First-principles data

Crystal & Space group & Functional & Ratio of bulk to shear moduli (K/G) & Longitudinal wave speed c$_{L}$ [km/s] & Sound velocity v$_{T}$ (shear mode) [km/s] & Average elastic wave velocity v$_{m}$ [km/s] & T$_{Debye}$ [K] & κ$_{ph}$,min [W/(m·K)] \\
\hline
MgCo2SbO6 & R3 & r2SCAN+U & 2.08 & 7.08 & 3.83 & 4.28 & 585 & 1.7 \\